Computed values

Tl₇Fe₂O₂Cl₈ (I4/mmm) / DFT-r2SCAN / formation energy with respect to competing phases 27 meV atom⁻¹ / DOS(EF) 0.08 per eV per atom